Calculated properties

Within DFT (r2SCAN), Au on Si's site next to S on Si's site in diamond cubic Si (Fd-3m) (net spin 1 μB at charge 0 and 0 μB at charge -1) (remark: such barriers missed their lab check, and real ones can be far lower) is found to have a classical capture barrier from the configuration-coordinate curves (electron capture at charge 0) of 0.03 eV.